crystal & theory & remark & BDE(0 K) [eV] \\
\hline
the gas-phase dissociation Zr(MeCp)2Me → Zr(MeCp)Me + MeCp & r2SCAN-D4//ωB97X-D3(BJ) & not checked against measurements & 4.41 \\